AlRu₄Ti₃ (Pmmm, #47) | DFT (PBEsol) | bulk modulus B: 232 GPa